YCuSi₂ (Cmcm) was studied in isotropic Eliashberg theory in r2SCAN, where its superconducting temperature by isotropic Eliashberg theory in r2SCAN, with any correction for spin-orbit coupling equals 0.0 K.

Within a photodiode's simulation (drift-diffusion, with HSE06's gap and AMSET on r2SCAN's bands), Ag₂GeTe₂S (Cmc2₁) is found to have a photodiode bandwidth of 16.34 GHz, a bandwidth-efficiency product of 16.34 GHz, a saturation current density of 1037.6 A/cm² and a quantum efficiency at 780 nm of 100 %.

Within r2SCAN meta-GGA, Y₄NiS₃ (P2/c) is found to have a shear modulus of 47 GPa and a Young's modulus of 119 GPa.

Within HSE06 hybrid DFT, YAl₃N₄ (Cm) is found to have a magnetic moment of 0.00 μB/atom.

a SrCaYBiO₆(112̄) slab (P2₁) was studied in r2SCAN meta-GGA, where its surface energy equals 1.23 J/m2.

TbCoSi₂ (Cmcm) was studied in r2SCAN meta-GGA, where its density equals 7.05 g/cm³, its energy above competing phases equals -9 meV/atom and its states at Fermi level equals 0.44 per eV per atom.

Within r2SCAN meta-GGA, a CsPbLaF₆(110) slab (Imm2) is found to have a surface energy of 0.24 J/m2.

Within DFT (PBEsol), TiMoTc₂ (Fm3̄m) is found to have a phonon-limited resistivity at 300 K along the best direction of 10.53 μΩ cm, a ratio of the highest to the lowest resistivity by direction of 1.00, a phonon-limited resistivity at 77 K by Ziman's formula of 1.05 μΩ cm, a rise of the phonon-limited resistivity with temperature at 300 K of 0.388 % per K, a Drude lifetime of the electrons at 300 K of 23.9 fs and a plasma energy in PBEsol of 4.41 eV.

a Mg₃Ag₂Ga₉(112) slab (Immm) was studied in r2SCAN meta-GGA, where its surface energy equals 0.69 J/m2.

The (021) surface of LaGeBi (Cmcm) was studied in r2SCAN+rVV10, where its work function equals 4.27 eV.

Within r2SCAN meta-GGA, a Zr₂Te₃(131) slab (C2/m) is found to have a work function of 4.03 eV.

Within strained cells' levels (r2SCAN, without spin-orbit coupling), CdInPSe (R3m) is found to have a holes' deformation potential of 1.9 eV.

CaCuAs (P6₃/mmc) was studied in HSE06 hybrid DFT, where its calculated band gap equals 0.51 eV.

Mg₃WO₆ (P2₁/c) was studied in HSE06 hybrid DFT, where its calculated least direct gap equals 4.78 eV, its density equals 5.75 g/cm³ and its energy above competing phases equals 64 meV/atom.

La₃FeO₆ (Cmc2₁) was studied in a learned potential, quasi-harmonic to first order, on a structure that the potential relaxed and DFT didn't, where its mean linear thermal expansion at 300 K by a learned potential equals 8.0 10⁻⁶/K, its mean linear thermal expansion from 300 to 1000 K by a learned potential equals 9.0 10⁻⁶/K, its mean Grüneisen parameter at 300 K by a learned potential equals 1.37, its thermal pressure coefficient at 300 K by a learned potential equals 2.98 MPa/K, its thermal expansion along a at 300 K by a learned potential equals 8.3 10⁻⁶/K and its thermal expansion along b at 300 K by a learned potential equals 8.9 10⁻⁶/K.

Within r2SCAN meta-GGA, Ce₃Sn₅ (Cmcm) is found to have a formation energy of -0.71 eV/atom.